Calculated properties

[DFT-PBE] alpha-Al2O3 in R-3c, (10-11) surface, 4.0 Å film: mean distance to the nearest neighbour = 1.734 Å, distance between the film's outermost nuclei = 3.955 Å, shortest distance between two atoms = 1.689 Å
[DFT-PBEsol] (010)-oriented HfTi2CN2 surface in Imm2, 4.3 Å thick: mean distance to the nearest neighbour = 2.088 Å, distance between the film's outermost nuclei = 2.349 Å, shortest distance between two atoms = 2.061 Å